DFT results

DFT (PBEsol) run on GaNaS₂ (I4̄2d) finished: lattice constant a = 6.354 Å, lattice constant c = 9.024 Å, density = 2.859 g/cm³, mean distance to the nearest neighbour = 2.413 Å, mean distance from Na to its 4 nearest neighbours = 2.767 Å
DFT (PBE) run on ScAl3N4 (Cm), Ca substituting for Sc (site 2 of 2), 1 in 4 finished: lattice constant a = 21.28 Å, lattice constant b = 3.237 Å, lattice constant c = 5.645 Å, mean distance from the doped site to its 4 nearest neighbours = 2.215 Å, change in volume per atom = 1.554 %
DFT (PBEsol) run on SeSn₃Te₂ (P3̄m1), biaxial ε_∥ = -0.75% in (0001) ∥ {111}_cubic finished: lattice constant a = 4.341 Å, lattice constant c = 10.74 Å
DFT (PBE) run on hexagonal PbPt finished: lattice constant a = 4.387 Å, lattice constant c = 5.548 Å, density = 14.45 g/cm³, mean distance to the nearest neighbour = 2.831 Å, shortest distance between two atoms = 2.774 Å; vs measured: a = 4.258, c = 5.467 Å (anti-NiAs type, 298 K)
DFT (PBEsol) run on D03 GeMn₃ (remark: doubtful) finished: lattice constant a = 5.672 Å, density = 8.644 g/cm³, mean distance to the nearest neighbour = 2.456 Å, mean distance from Ge to its 8 nearest neighbours = 2.456 Å
DFT (PBE) run on Ge₅Si₃Sn₂ (Cm), Ga at the Si position (site 2 of 3), 1-in-9 replacement finished: lattice constant a = 7.175 Å, lattice constant b = 4.148 Å, lattice constant c = 17.06 Å, mean distance from the doped site to its 4 nearest neighbours = 2.513 Å, change in volume per atom = 0.260 %
r2SCAN meta-GGA run on TiSi (Cmmm) finished: lattice constant a = 3.651 Å, lattice constant b = 4.144 Å, lattice constant c = 3.808 Å, density = 4.378 g/cm³, mean distance to the nearest neighbour = 2.638 Å, shortest distance between two atoms = 2.638 Å; vs measured: TiSi (orthorhombic, Pnma): density = 4.24 g/cm³
r2SCAN meta-GGA run on Al₅Ni₂ (P6₃/mmc), Fe at the Ni position (9-fold site), 1-in-8 replacement finished: lattice constant a = 7.724 Å, lattice constant c = 7.478 Å, mean distance from the doped site to its 9 nearest neighbours = 2.413 Å, change in volume per atom = -0.237 %